Calculated properties

Within r2SCAN+rVV10, Tl3PrY2Te6 (C2/m) is found to have an electron effective mass of 0.62 electron masses.
Within r2SCAN, CuRuTaO6 (P42nm) is found to have an electron effective mass of 2.80 electron masses.
Within r2SCAN+rVV10, C12H8CuIN4 (P-1) is found to have an electron effective mass of 8.40 electron masses.
AgCdGaTe3 (Cm) was studied in r2SCAN+rVV10, where its electron effective mass equals 0.09 electron masses.
Within r2SCAN, monoclinic β-molybdenum(VI) oxide is found to have an electron effective mass of 0.67 electron masses.
Within r2SCAN+U+rVV10, WHCl6 (P-1) is found to have an electron effective mass of 3.30 electron masses.
Within r2SCAN+rVV10, C6H14F2MoN2O4 (C2/c) is found to have an electron effective mass of 26.00 electron masses.
C15H12AgN3O3S (P-1) was studied in r2SCAN+rVV10, where its electron effective mass equals 7.80 electron masses.